[r²SCAN] AlLa₂Pt₄Zn₃ in P4̄m2, No. 115: Im ε_inter at ħω = 0.5 eV = 91, Im ε_inter at ħω = 0.75 eV = 68, Im ε_inter at ħω = 1 eV = 49, Im ε_inter at ħω = 1.25 eV = 25, Im ε_inter at ħω = 1.5 eV = 18, Im ε_inter at ħω = 2 eV = 12
[r2SCAN+rVV10] RhTe₅ in Cmmm, No. 65: Im ε_inter at ħω = 3 eV = 8.3, Im ε_inter at ħω = 5 eV = 3.7
[r²SCAN] Pt₁₂SnY₃ in P4/mmm, No. 123: Im ε_inter at ħω = 3 eV = 17, Im ε_inter at ħω = 5 eV = 9.8
[r²SCAN] EuRuGe in P4/nmm: Im ε_inter at ħω = 0.5 eV = 34, Im ε_inter at ħω = 0.75 eV = 17, Im ε_inter at ħω = 1 eV = 18, Im ε_inter at ħω = 1.25 eV = 27, Im ε_inter at ħω = 1.5 eV = 24, Im ε_inter at ħω = 2 eV = 14
[r²SCAN] Ga₈NiY₂ in P4/mmm, No. 123: Im ε_inter at ħω = 0.5 eV = 77, Im ε_inter at ħω = 0.75 eV = 54, Im ε_inter at ħω = 1 eV = 41, Im ε_inter at ħω = 1.25 eV = 33, Im ε_inter at ħω = 1.5 eV = 31, Im ε_inter at ħω = 2 eV = 29
[r²SCAN] Cu₅Ge₂Ni in Pbam, No. 55: Im ε_inter at ħω = 3 eV = 9.0, Im ε_inter at ħω = 5 eV = 8.5
[r²SCAN] B₁₂NaSr in Fm3̄m, No. 225: Im ε_inter at ħω = 0.5 eV = 17, Im ε_inter at ħω = 0.75 eV = 7.6, Im ε_inter at ħω = 1 eV = 2.7, Im ε_inter at ħω = 1.25 eV = 1.4, Im ε_inter at ħω = 1.5 eV = 0.72, Im ε_inter at ħω = 2 eV = 0.23
[r2SCAN+rVV10] Bi₂La₂PSc₂ in I4/mmm, No. 139: Im ε_inter at ħω = 3 eV = 12, Im ε_inter at ħω = 5 eV = 11